Calculated properties

| Formula | Space group | Case | Functional | Remark | Result |
|---|---|---|---|---|---|
| FeAg3 | Pm-3m | - | WC | not the ground state | bulk modulus K 121 GPa |
| Pb2SnS3 | Immm | - | SevenNet-l3i5 (machine-learned potential) | - | formation energy per atom -0.50 eV per atom |
| MnRh2Pd6 | C2/m | - | SevenNet-0 (machine-learned potential) | not the ground state; without LO-TO splitting | highest phonon wavenumber at q = 0 (without LO–TO splitting) 182 1/cm |
| Ca6Fe2O | Fm-3m, no. 225 | - | r2SCAN meta-GGA | doubtful: the run may have ended in a false, metastable or unconverged electronic or spin state | theoretical energy gap 0.00 eV |
| Cd3Mg3Se2Te4 | Cm, no. 8 | - | DFT (PBEsol) | - | volume 31.4 Å³ per atom |
| Fe2In | P-3m1, no. 164 | - | rMGGAC | - | electronic density of states near the Fermi level (within about 0.2 eV) 0.362 states/eV per atom; average Fermi velocity 6.307 10⁵ m/s; spin polarization near the Fermi level -14.05 %; largest single-site spin moment (m_max) 2.778 μB |
| CoSc2O | R-3m, no. 166 | - | BEEF-vdW | - | electronic density of states near the Fermi level (within about 0.2 eV) 0.724 states/eV per atom; average Fermi velocity 2.893 10⁵ m/s |
| SrAg2SnS4 | I222 | - | HSE06 hybrid DFT | - | formation energy per atom -0.82 eV per atom |
| PbCdS2 | P3m1, no. 156 | - | rSCAN | - | theoretical direct gap Eg,dir 2.102 eV |
| MgTaCo2 | Fm-3m, no. 225 | on the lattice of MgZrCo2 | DFT (PBEsol) | - | bulk modulus K 138 GPa |
| LaLiCdAs2 | P3m1, no. 156 | +1.5% biaxial strain in the (0001) plane | WC | doubtful | CBM effective mass 0.15 m_0 |
| BaPbCl4 | P4/mmm, no. 123 | - | DFT (PBEsol) | - | C13 25.29 GPa; C33 66.21 GPa; C44 8.05 GPa; Voigt-Reuss-Hill Poisson ratio ν_VRH 0.356; polycrystalline P-wave velocity 3.470 km/s; aggregate shear-wave velocity VS 1.642 km/s |